Calculated properties

With rev-vdW-DF2, we obtain for the reaction CH3NH* → CH2NH* + H* on Mo/Si-terminated tetragonal MoSi2(110) (remark: this method missed its lab check) an activation barrier from the adsorbed reactant of 0.92 eV.
Calculations on V on Al's site in ScAl (space group Pm-3m) (rich limits set by the pure elements or spontaneous vacancies, ignoring other compounds) with r2SCAN meta-GGA (remark: not checked against measurements) yield a solution energy (Sc-rich, V from bulk V) of -0.65 eV and a solution energy (Al-rich, V from bulk V) of 0.33 eV.
Calculations on the gas-phase dissociative ionization e⁻ + Pt(MeCp)Me2(NH2) → Pt(MeCp)Me(NH2) + CH3⁺ + 2 e⁻ with B2GP-PLYP-D3(BJ)//ωB97X-D3(BJ) (remark: not checked against measurements) yield a thermochemical threshold energy at 0 K of 11.71 eV.
With r²SCAN on r²SCAN+rVV10 geometries, we obtain for a Cl atom (in Cl3Hf; bonded to Hf, and to Ga of the surface; one of 2 alike) of reacted HfCl4 (split into Cl3Hf (on Ga and O) and Cl (on Ga)) on bare (010)-oriented β-Ga₂O₃ surface (θ = 0.73 nm⁻²) (remark: the surface is metastable, as it has a lower form; other products may be lower) a Bader charge of Cl (ground state) of -0.61 e, a Bader charge of Cl (with the core hole, counting its charge) of 0.07 e and an adsorbate's gain of Bader electrons with the core hole (which overstates the charge transfer) of 0.29.
Calculations on Sb randomly substituted for W in cubic W (space group #229) (3.0 defects per 100 lattice sites, static lattice, directionally averaged) with LDA + Kubo-Greenwood on PBEsol geometries (remark: spin-orbit coupling, which is left out, would probably raise it) yield a residual resistivity of 25.1 μΩ cm and a residual resistivity per defect concentration of 8.4 μΩ cm per % of sites.
Calculations on a Mg_B-Hᵢ pair in hexagonal BN (at the measured lattice, charge -1, spin 1/2, about Cs symmetry, nucleus: Mg with 4 N at 1.95 to 2.25 Å and 1 H at 2.07 Å, part of the defect, 2.36 Å from the atom with the most spin) with HSE06 hybrid DFT (remark: this charge is never the stable one; the isotropic part lacks core polarization) yield an isotropic ²⁵Mg hyperfine coupling a of -56.5 MHz and an axial ²⁵Mg hyperfine coupling b (A∥ = a + 2b) of -4.21 MHz.
Calculations on an unsupported nanowire of diameter 0.96 nm with its axis along [111], made of cubic OsAl (space group #221) (Al₁₄Os₁₄ per period, 28 atoms in total) with r2SCAN meta-GGA (remark: magnetic here, unlike the bulk, perhaps spuriously) yield a mean change in bond length on relaxing from the ideal cut of -0.7 % and a largest distance between nuclei across the wire of 8.8 Å.
With RPBE ΔSCF on r²SCAN+rVV10 geometries, we obtain for a Cl atom (bonded to W) of intact adsorbed WCl5 on clean (100) surface of TiN (θ = 0.86 nm⁻²) (remark: its lab check passed, but had no case like this; a charge-transfer final state, so the main line may lie higher) a core-level Cl 2p3/2 binding energy (from the Fermi level, calibrated to one measured line) of 197.79 eV.